Computed values

| compound | system | theory | remark | result |
|---|---|---|---|---|
| aluminum vacancy near the Al2O3/Al0.25Ga0.75N(0001) interface | Al0.25Ga0.75N (0001) Ga-face against Al2O3, interface 1, 6.0 Å into Al0.25Ga0.75N, site bonded to 4 N | TASK | one site in one model; a metastable level in HSE06; the defect moves or rebonds away from this site; the same calculation in HSE06 missed its lab check | Fermi level position above the Al0.25Ga0.75N VBM where the stable charge state changes between +3 and +2 0.59 eV |
| N substituting for O near the SiO2/Al0.25Ga0.75N interfaces on both polar faces | SiO2/Al0.25Ga0.75N interface #2 (N-polar, (000-1)), 5.5 Å on the amorphous SiO2 side, bonded to 2 Si | DFT-r2SCAN | one site in one model; its depth differs with its charge; the same calculation in HSE06 missed its lab check | Fermi level position above the Al0.25Ga0.75N VBM where the stable charge state changes between 0 and -1 2.14 eV |
| Ga dangling bond with three N back-bonds and added NH2 near the Si3N4 interface on the polar faces of Al0.25Ga0.75N | in Al0.25Ga0.75N, 0.6 Å from the metal-polar Al0.25Ga0.75N(0001)/Si3N4 interface (no. 1) | TASK | one site in one model; one charge is only metastable; the glass itself may hold the carrier; a lower structure may be missing; the passivant also bonds to other atoms; the carrier is trapped on other atoms nearby; its depth differs with its charge; the same calculation in HSE06 missed its lab check | Fermi level position above the Al0.25Ga0.75N VBM where the stable charge state changes between +2 and +1 -0.01 eV |